Calculated properties

Within HSE06, a regular Hf-O bond near the interface of monoclinic HfO2(001) on amorphous SiO2 (0.3 Å into the monoclinic HfO2 from interface 1, total charge 0, reaction: Hf-O + NH3 → Hf-NH2 + H-O) (remark: one path at one site in one model; not checked against measurements) is found to have a forward barrier of 2.22 eV, a reverse barrier of 0.81 eV and a reaction energy (final less initial state) of 1.41 eV.
Within r2SCAN+rVV10, an O vacancy near the interface of SiO2 on Si(001) (0.0 Å into the Si from interface 1, total charge 0, reaction: Si-Si + HF → Si-F + H-Si) (remark: one path at one site in one model; an end point may not be fully relaxed; more than one step, with one saddle converged; the path dips below its start; the reactants have a lower arrangement; not checked against measurements) is found to have a forward barrier of 1.41 eV.
a C dangling bond with three Si back bonds near the interface of SiO2 on 4H-SiC{0001} polar faces (0.8 Å into the 4H-SiC from interface 2, the C face, (000-1), of 4H-SiC against SiO2, total charge 0, reaction: C-H → bare C + H on a nearby anion) was studied in HSE06 (remark: one path at one site in one model; this method missed its lab check), where its forward barrier equals 2.76 eV, its reverse barrier equals 0.43 eV and its reaction energy (final less initial state) equals 2.33 eV.
Within HSE06, near-interface regular Zn–O bond, a-SiO2 on a-InGaZnO4 (0.6 Å into the amorphous SiO2 from interface 1, total charge 0, reaction: Zn-O + HCl → Zn-Cl + H-O) (remark: one path at one site in one model; not checked against measurements) is found to have a forward barrier of 2.56 eV, a reverse barrier of 0.34 eV and a reaction energy (final less initial state) of 2.22 eV.
Within HISS, Si dangling bond with two Si and one O back bonds near the Si(001)/Al2O3 interface (0.6 Å into the Si from interface 1, the upper (001) face of Si against Al2O3, total charge +1, reaction: Si-H + H in a bond of the channel → bare Si + H2) (remark: one path at one site in one model; an end point may not be fully relaxed; more than one step, with one saddle converged; the same calculation in HSE06 missed its lab check) is found to have a forward barrier of 1.08 eV.
Within HSE06, normal O site near the interface of an amorphous Al2O3 film on amorphous InGaZn4O7 (2.2 Å into the amorphous InGaZn4O7 from interface 1, total charge +1, reaction: O-H → H on another O, sought towards the channel's middle) (remark: one path at one site in one model; not checked against measurements) is found to have a forward barrier of 0.15 eV, a reverse barrier of 0.94 eV and a reaction energy (final less initial state) of -0.79 eV.
Within HISS, near-interface oxygen vacancy in a-Al2O3/a-InGaZnO4 (2.4 Å into the amorphous InGaZnO4 from interface 1, total charge +1, reaction: H in the O vacancy → the vacancy + H on a nearby anion) (remark: one path at one site in one model; the reactants have a lower arrangement; not checked against measurements) is found to have a forward barrier of 1.53 eV.
Within HISS, a Si dangling bond (backed by two Si and one Ge, a model of the Pb1 centre) near the interface of SiO2 on Si0.5Ge0.5(001) strained to Si (1.0 Å into the Si0.5Ge0.5 from interface 1, total charge +1, reaction: Si-H + H on an anion → bare Si + H2) (remark: one path at one site in one model; the reactants have a lower arrangement; the same calculation in HSE06 missed its lab check) is found to have a forward barrier of 0.38 eV.
Within r2SCAN+rVV10, a Ge dangling bond (backed by two Si and one Ge) near the interface of SiO2 on relaxed Si0.75Ge0.25(001) (1.4 Å into the Si0.75Ge0.25 from interface 1, total charge 0, reaction: Ge• + H2 → Ge-H + H) (remark: one path at one site in one model; the released atom ends up bonded, not free; the reactants have a lower arrangement; the same calculation in HSE06 missed its lab check) is found to have a forward barrier of 1.25 eV and a reaction energy (final less initial state) of 0.39 eV.
an O3≡Ge• dangling bond near the GeO2/Ge(001) interface (3.7 Å into the amorphous GeO2 from interface 2, total charge 0, reaction: Ge-H + H2O → Ge-OH + H2) was studied in HISS (remark: one path at one site in one model; not checked against measurements), where its forward barrier equals 2.45 eV.
Within r2SCAN+rVV10, an O vacancy near the interface of amorphous Al2O3 on bixbyite In2O3(001) (4.8 Å into the bixbyite In2O3 from interface 2, total charge 0, reaction: the O vacancy + H2 → 2 H on its cations) (remark: one path at one site in one model; not checked against measurements) is found to have a forward barrier of 0.63 eV, a reverse barrier of 1.38 eV and a reaction energy (final less initial state) of -0.75 eV.
Within r2SCAN, three-coordinated Si defect (2 × Si, 1 × O neighbors) near the interface of Si(001) with a SiO2/HfO2 stack, SiO2 next to the Si (0.6 Å into the Si from interface 1, the upper (001) face of Si against SiO2, total charge 0, reaction: Si-F + H2O → Si-OH + HF) (remark: one path at one site in one model; not checked against measurements) is found to have a forward barrier of 1.22 eV, a reverse barrier of 2.76 eV and a reaction energy (final less initial state) of -1.54 eV.
an unsaturated Ge bond with Ge_2Si back-bonds near the SiO2/Si0.25Ge0.75(001) interface, Si0.25Ge0.75 being strain-free (0.5 Å into the Si0.25Ge0.75 from interface 2, total charge 0, reaction: Ge-H → bare Ge + H in a nearby bond) was studied in RPBE (remark: one path at one site in one model; the same calculation in HSE06 missed its lab check), where its forward barrier equals 2.05 eV.
an O vacancy near the interface of amorphous ZrO2 on amorphous Al2O3 (0.1 Å into the amorphous Al2O3 from interface 1, total charge +1, reaction: H in the O vacancy → the vacancy + H on a nearby anion) was studied in HISS (remark: one path at one site in one model; an end point may not be fully relaxed; the reactants have a lower arrangement; not checked against measurements), where its forward barrier equals 2.33 eV and its reaction energy (final less initial state) equals 1.55 eV.
Within r2SCAN+rVV10, a silicon dangling bond back-bonded to three silicon atoms near the interface of HfO2 with Si(001) (0.7 Å into the Si from interface 2, the lower (001) face of Si against HfO2, total charge 0, reaction: Si• + NH3 → Si-NH2 + H) (remark: one path at one site in one model; the released atom ends up bonded, not free; more than one step, with one saddle converged; not checked against measurements) is found to have a forward barrier of 1.12 eV and a reverse barrier of 1.18 eV.
an O vacancy near the interface of amorphous HfO2 on amorphous In2O3 (0.0 Å into the amorphous HfO2 from interface 1, total charge +1, reaction: H in the O vacancy → the vacancy + H on a nearby anion) was studied in r2SCAN (remark: one path at one site in one model; may include a change elsewhere in the stack; more than one step, with one saddle converged; not checked against measurements), where its forward barrier equals 2.12 eV.